Computed values

Calculations on Co-for-Ru substitution at the Σ7 [1̄11] (321) symmetrical tilt GB of RuAl (CsCl prototype) (with 1.0 solute atoms per square nanometre) with r²SCAN (remark: not checked against measurements) yield a segregation energy relative to the equivalent site in bulk RuAl (negative if bound), most stable site of -0.46 eV.